We ran r2SCAN+U on RbVO(PO<sub>4</sub>) (rubidium vanadyl phosphate) (P2<sub>1</sub>2<sub>1</sub>2<sub>1</sub>) (T = 600 K) and found that its lattice thermal conductivity within one 100 nm grain (a) is 0.80 W/(m K).

We ran r²SCAN on Ba2BN2F (Pnma) (at 300 K) and found that its lattice thermal conductivity within one 100 nm grain (a) is 1.3 W/(m K), its lattice thermal conductivity within one 100 nm grain (b) is 2.3 W/(m K) and its lattice thermal conductivity within one 100 nm grain (c) is 1.2 W/(m K).

When AgZnPO<sub>4</sub> (silver zinc phosphate) (P2<sub>1</sub>/c) (T = 300 K) is calculated with r²SCAN, the lattice thermal conductivity within one 100 nm grain (b) is 0.91 W/(m K).

When itsiite (B<sub>2</sub>Ba<sub>2</sub>CaO<sub>14</sub>Si<sub>4</sub>) (T = 300 K) is calculated with r²SCAN, the lattice thermal conductivity within one 100 nm grain (a) is 1.9 W/(m K), the lattice thermal conductivity within one 100 nm grain (b) is 1.9 W/(m K) and the lattice thermal conductivity within one 100 nm grain (c) is 1.7 W/(m K).

We ran r2SCAN+U on KO<sub>8</sub>S<sub>2</sub>V (C2/m) (T = 300 K) and found that its lattice thermal conductivity within one 100 nm grain (a) is 1.9 W/(m K), its lattice thermal conductivity within one 100 nm grain (b) is 2.9 W/(m K) and its lattice thermal conductivity within one 100 nm grain (c) is 0.77 W/(m K).

When CoSeO4·H2O (C2/c) (at 300 K) is calculated with r2SCAN+U, the lattice thermal conductivity within one 100 nm grain (a) is 3.7 W/(m K), the lattice thermal conductivity within one 100 nm grain (b) is 3.1 W/(m K) and the lattice thermal conductivity within one 100 nm grain (c) is 3.1 W/(m K).

We ran r²SCAN on BaCoN<sub>3</sub> (C2/m) (T = 300 K) and found that its lattice thermal conductivity within one 100 nm grain (a) is 1.9 W/(m K) and its lattice thermal conductivity within one 100 nm grain (b) is 1.0 W/(m K).

When B<sub>2</sub>HO<sub>9</sub>P<sub>2</sub>Rb (P2<sub>1</sub>/c) (T = 300 K) is calculated with r²SCAN, the lattice thermal conductivity within one 100 nm grain (a) is 1.8 W/(m K) and the lattice thermal conductivity within one 100 nm grain (c) is 1.4 W/(m K).

When Li<sub>2</sub>CuP<sub>2</sub>O<sub>7</sub> (lithium copper pyrophosphate) (C2/c) (T = 300 K) is calculated with r²SCAN, the lattice thermal conductivity within one 100 nm grain (a) is 3.2 W/(m K), the lattice thermal conductivity within one 100 nm grain (b) is 2.9 W/(m K) and the lattice thermal conductivity within one 100 nm grain (c) is 2.9 W/(m K).

When CoSO4·H2O (C2/c) (at 300 K) is calculated with r2SCAN+U, the lattice thermal conductivity within one 100 nm grain (a) is 4.2 W/(m K), the lattice thermal conductivity within one 100 nm grain (b) is 3.3 W/(m K) and the lattice thermal conductivity within one 100 nm grain (c) is 3.3 W/(m K).

We ran r²SCAN on O<sub>9</sub>P<sub>2</sub>Ti<sub>2</sub> (P-1) (T = 600 K) and found that its lattice thermal conductivity within one 100 nm grain (a) is 2.0 W/(m K), its lattice thermal conductivity within one 100 nm grain (b) is 1.6 W/(m K) and its lattice thermal conductivity within one 100 nm grain (c) is 2.1 W/(m K).

When Ti(SO<sub>3</sub>)<sub>2</sub> (titanium(IV) sulfite) (P2<sub>1</sub>/c) (T = 300 K) is calculated with r2SCAN+U, the lattice thermal conductivity within one 100 nm grain (a) is 2.4 W/(m K), the lattice thermal conductivity within one 100 nm grain (b) is 1.9 W/(m K) and the lattice thermal conductivity within one 100 nm grain (c) is 1.2 W/(m K).

We ran r2SCAN+rVV10 on MgS2O6F2 (P-3) (at 300 K) and found that its lattice thermal conductivity within one 100 nm grain (a) is 2.6 W/(m K), its lattice thermal conductivity within one 100 nm grain (b) is 2.6 W/(m K) and its lattice thermal conductivity within one 100 nm grain (c) is 0.78 W/(m K).

We ran r²SCAN on In<sub>2</sub>(HPO<sub>3</sub>)<sub>3</sub> (indium(III) phosphite) (P6<sub>3</sub>/m) (T = 300 K) and found that its lattice thermal conductivity within one 100 nm grain (a) is 0.78 W/(m K), its lattice thermal conductivity within one 100 nm grain (b) is 0.78 W/(m K) and its lattice thermal conductivity within one 100 nm grain (c) is 3.4 W/(m K).

When CaCuSi<sub>4</sub>O<sub>10</sub> (calcium copper tetrasilicate) (P4/ncc) (T = 300 K) is calculated with r²SCAN, the lattice thermal conductivity within one 100 nm grain (a) is 2.6 W/(m K), the lattice thermal conductivity within one 100 nm grain (b) is 2.6 W/(m K) and the lattice thermal conductivity within one 100 nm grain (c) is 1.1 W/(m K).

When SrCu<sub>2</sub>(BO<sub>3</sub>)<sub>2</sub> (strontium copper borate) (I-42m) (T = 300 K) is calculated with r²SCAN, the lattice thermal conductivity within one 100 nm grain (a) is 2.3 W/(m K), the lattice thermal conductivity within one 100 nm grain (b) is 2.3 W/(m K) and the lattice thermal conductivity within one 100 nm grain (c) is 1.1 W/(m K).

When RbBO<sub>2</sub> (rubidium metaborate) (R-3c) (T = 300 K) is calculated with r²SCAN, the lattice thermal conductivity within one 100 nm grain (a) is 0.87 W/(m K), the lattice thermal conductivity within one 100 nm grain (b) is 0.87 W/(m K) and the lattice thermal conductivity within one 100 nm grain (c) is 0.58 W/(m K).

We ran r²SCAN on kieserite-type ZnSeO<sub>4</sub>·H<sub>2</sub>O (T = 300 K) and found that its lattice thermal conductivity within one 100 nm grain (a) is 2.9 W/(m K), its lattice thermal conductivity within one 100 nm grain (b) is 2.4 W/(m K) and its lattice thermal conductivity within one 100 nm grain (c) is 2.3 W/(m K).

We ran r²SCAN on In2(CN2)3 (R-3c) (at 300 K) and found that its lattice thermal conductivity within one 100 nm grain (c) is 6.0 W/(m K).

When PdSO<sub>3</sub> (palladium(II) sulfite) (P2<sub>1</sub>/m) (T = 300 K) is calculated with r2SCAN+rVV10, the lattice thermal conductivity within one 100 nm grain (a) is 2.5 W/(m K), the lattice thermal conductivity within one 100 nm grain (b) is 12 W/(m K) and the lattice thermal conductivity within one 100 nm grain (c) is 6.5 W/(m K).

We ran r²SCAN on CdSO4 (Cmcm) (at 300 K) and found that its lattice thermal conductivity within one 100 nm grain (a) is 3.2 W/(m K), its lattice thermal conductivity within one 100 nm grain (b) is 1.4 W/(m K) and its lattice thermal conductivity within one 100 nm grain (c) is 2.1 W/(m K).

We ran r2SCAN+U on Mn<sub>2</sub>(SO<sub>4</sub>)<sub>3</sub> (dimanganese trisulfate) (R-3) (T = 600 K) and found that its lattice thermal conductivity within one 100 nm grain (a) is 1.3 W/(m K), its lattice thermal conductivity within one 100 nm grain (b) is 1.3 W/(m K) and its lattice thermal conductivity within one 100 nm grain (c) is 1.1 W/(m K).

When palmierite-type tristrontium phosphate (T = 300 K) is calculated with r²SCAN, the lattice thermal conductivity within one 100 nm grain (a) is 1.7 W/(m K) and the lattice thermal conductivity within one 100 nm grain (b) is 1.7 W/(m K).

We ran r2SCAN+rVV10 on C<sub>16</sub>H<sub>6</sub>O<sub>10</sub>Ti<sub>2</sub> (I4<sub>1</sub>22) (T = 300 K) and found that its lattice thermal conductivity within one 100 nm grain (c) is 1.9 W/(m K).